Simulation summary

Calculations on Y on Hf's site next to interstitial H in monoclinic HfO2 (P21/c) (charge -1, spin 1/2, about C1 symmetry, nucleus: Hf with 7 O at 2.05 to 2.23 Å, 3.34 Å from the atom with the most spin) with hybrid DFT (HSE06) (remark: hardly checked against measurements for such a metal; this charge is never the stable one; the orbital term is left out, and may be large; the isotropic part lacks core polarization) yield a principal component of A(¹⁷⁷Hf) with the smallest absolute value of 15.4 MHz, a hafnium-177 hyperfine interaction tensor eigenvalue with the middle absolute value of 17.9 MHz and a ¹⁷⁷Hf principal hyperfine coupling constant (largest in magnitude) of 18.1 MHz.